Q: What does PBEsol give for MgMn4S6 (R-3, #148)?
A: The net magnetization is 0.04 μ_B/atom.

Task: estimate the PBE result for MnCdZn2O4 (P3m1, #156) (on the lattice of MgCdZn2O4).
Answer: net magnetization 0.60 μ_B/atom